First-principles data

GaPb2BaO4F (I4/mcm) / DD-PBE0 / theoretical direct gap E_g,dir 3.290 eV
FeNi7B4 (Cmm2), +1.5% shear strain between [001] and [010] / OFR2 / near-Fermi-level density of states (DOS, window half-width ≈ 0.4 eV) 0.680 states/eV per atom / spin polarization ratio near the Fermi energy -12.90 % / maximum spin magnetic moment on a single atom 1.944 μ_B
ordered TlBr0.8I0.2 (C2/m) / evGW0@PBEsol / theoretical direct gap E_g,dir 3.230 eV
rocksalt zinc oxide (Fm-3m), uniaxial [001] strain of -1.5% / HSE / theoretical band gap 2.67 eV; vs measured: unstrained ZnO (phase not stated): band gap 3.37 eV (direct, bulk, approximate)